We ran r2SCAN on the hcp Ru(0001)/FeB-type HfSi(010) interface (lower crystal first, 12:2 ratio of surface cells, max. strain 1.7%, 1° between close-packed directions of adjacent crystals) (remark: an idealized interface) and found that its interlayer spacing (between the lower Ru and the upper HfSi) is 2.19 Å, its shortest Ru-Si distance (between the lower Ru and the upper HfSi) is 2.40 Å and its shortest Ru-Hf distance (between the lower Ru and the upper HfSi) is 2.53 Å.